Calculated properties

According to r²SCAN+rVV10, Ni₄Rh [I4/mmm] has a calculated VBM–CBM gap of 0.00 eV.

At the HSE06 level, Ca2AuO2Cl [R-3m] (-1% biaxial strain in the (0001) plane) shows an a-axis length of 3.726 Å, a unit-cell edge length c of 28.14 Å, a ρ of 5.074 g/cc, an avg. NN distance rNN of 2.249 Å, a minimum distance from Ca to its nearest neighbors of 2.234 Å and a maximum first-shell bond length around calcium of 2.234 Å.

At the SevenNet-0 (machine-learned potential) level, In₂Ir₂Ca [I4/mmm] (ε_[001] = +1%, uniaxial) shows a strain energy per atom of 0.489 meV per atom and a uniaxial normal stress (compression negative) of 0.713 GPa.

According to HSE06, AuFeY₂ [P4/mmm] (+0.75% (001) biaxial strain) (remark: doubtful) has a net spin moment of 0.54 μB/atom.